First-principles data

## anatase TiO₂ (I4₁/amd, No. 141), substitutional cobalt on the titanium site (Co_Ti), charge 0, spin 1/2, about C2v symmetry, nucleus: Co with 6 O at 1.77 to 1.92 Å, part of the defect and with the most spin
HSE06 results
remark: transition-metal guests' couplings missed their lab check; a lower, rearranged state exists; the orbital term is left out, and may be large
smallest-magnitude principal value of the ⁵⁹Co hyperfine tensor: 57.4 MHz
intermediate-magnitude principal value of the ⁵⁹Co hyperfine tensor: 67.8 MHz
cobalt-59 hyperfine interaction tensor eigenvalue of greatest magnitude: -482 MHz
core spin-polarization correction to the ⁵⁹Co isotropic hyperfine parameter a_iso: -242 MHz